Calculated properties

compound; symmetry; theory; remark; formation energy [eV per atom]
B5N3Sb2; Imm2; mBEEF; -; 0.00
SiGeSe4O12; P-1; DFT (PBEsol); -; -1.29
BaY2O4; Fd-3m; r2SCAN+D3(BJ)-ATM; -; -3.60
Zr3TeSe5; P31m; rVV10; -; -1.23
Ba3MgO4; P6_3/mmc; PBEsol+D3; doubtful: it includes the strain energy of another functional's geometry; -2.28
ScAu2Sn; I4/mmm; TM; doubtful: it includes the strain energy of another functional's geometry; -0.59
ZrSe; P6_3/mmc; r2SCAN-L; -; -1.35
Ta3V3CN2; P3m1; DFT (PBEsol); -; -0.83